DFT (r2SCAN) gives La3AuSnS7 (space group P63) a main component Vzz of the EFG tensor at Au of 38.7 ×10²¹ V/m² and an EFG asymmetry parameter η at the Au site of 0.00.
DFT (r2SCAN) gives Al3Au2Ba (space group Cmcm, No. 63) a main component Vzz of the EFG tensor at Au of -6.19 ×10²¹ V/m² and an EFG asymmetry parameter η at the Au site of 0.40.